Calculated properties

Formula & Space group & Case & Theory & Result \\
\hline
orthorhombic lanthanum monosilicide (LaSi) & Cmcm & - & r²SCAN & largest atomic moment 0.16 μB; magnetisation 0.00 T; size of the spin polarisation at Fermi level 0.0 %; lead of parallel spins over the best other order -13.9 meV per magnetic atom \\
triclinic Cs$_3$NiO$_6$ & P1 & - & r²SCAN+U & calculated least direct gap 0.72 eV \\
triclinic ZnBaGe$_2$Se$_6$ & P1 & - & GGA-PBEsol & calculated least direct gap 1.29 eV \\
tetragonal MnNaCs$_2$Br$_6$ & I4/mmm & - & r²SCAN+U+rVV10 & density 4.27 g/cm³; energy above competing phases 30 meV/atom; states at Fermi level 0.10 per eV per atom \\
tetragonal PdMnN & P4/mmm & - & r²SCAN & net magnetic moment 0.00 μB per atom \\
tetragonal Cr$_2$Ca$_2$Si$_2$C & I4/mmm & - & r²SCAN+rVV10 & shear modulus 63 GPa; Young's modulus 151 GPa \\
Mn3F8 & C2/m & - & r²SCAN+U & formation energy -2.81 eV per atom \\
triclinic Fe$_5$Cu$_3$S$_9$ & P1 & - & r²SCAN & largest atomic moment 3.38 μB; magnetisation 0.00 T; lead of parallel spins over the best other order -413 meV per magnetic atom \\
cubic Be$_4$CoLi & F$\bar{4}$3m & non-spin-polarized & r²SCAN & formation energy 0.02 eV per atom \\
orthorhombic LuSrAgTe$_3$ & Cmcm & - & r²SCAN+rVV10 & calculated band gap 1.09 eV \\
triclinic CrLa$_2$O$_2$Br$_4$ & P$\bar{1}$ & - & r²SCAN+U & largest atomic moment 3.03 μB; magnetisation 0.00 T; lead of parallel spins over the best other order -3 meV per magnetic atom \\
tetragonal Bi$_2$GdO$_4$I & P4/mmm & - & r²SCAN & net magnetic moment 0.00 μB per atom \\